1. (Sc,W)-codoped Hf<sub>0.5</sub>Zr<sub>0.5</sub>O<sub>2</sub> in the non-polar Pbcn phase, with Sc on 12.5% and W on 6.25% of cation sites, stress-free, one quasi-random Hf13Zr13Sc4W2O64 cell: r2SCAN+rVV10 Bader charge of Sc (average) 2.14 e, Bader charge of Hf (average) 2.73 e, Bader charge of Zr (average) 2.70 e, Bader charge of W (average) 3.15 e, Bader charge of O (average) -1.33 e